DFT results

Sr2RuO5 in Pnma was studied in r²SCAN, where its splitting between the top valence band and the next same-spin band equals 0.00 eV.

FeN2F2 in C2/m was studied in r2SCAN+rVV10, where its ratio of bulk modulus to shear modulus equals 2.56, its speed of sound (longitudinal) equals 3.58 km/s, its shear sound velocity equals 1.82 km/s, its average speed of sound equals 2.04 km/s, its characteristic Debye temperature Θ equals 251 K and its minimum phonon thermal conductivity equals 0.69 W/(m·K).

orthorhombic CaMg2Cu in #63 was studied in r²SCAN, where its absolute value of the nuclear quadrupole coupling constant of magnesium equals 3.97 MHz, its max. NQR freq. (Mg) equals 1.09 MHz, its electric field gradient (EFG) Vzz at copper nuclei equals 2.40 ×10²¹ V/m², its ηQ(Cu) equals 0.64, its absolute value of the nuclear quadrupole coupling constant of copper equals 12.8 MHz and its max. NQR freq. (Cu) equals 6.82 MHz.

rhombohedral Cs3PbU3Se8 in #166 was studied in HSE, where its theoretical electronic band gap equals 0.76 eV.